(110) surface of silicon with every outermost atom terminated by a single hydrogen atom, etch step (*Si)SiF3 + HF(g) → *SiH + SiF4(g) (HF breaking the last Si-Si back bond; once the site has reacted with 2 HF), 1.25 nm² surface cell; r2SCAN+rVV10; transition-state shift in the cell's outward dipole moment, referenced to the surface before the step -0.07 e Å; Hirshfeld charge on the reacting F atom at the transition state -0.07 e; Hirshfeld charge on the reacting H atom at the transition state 0.07 e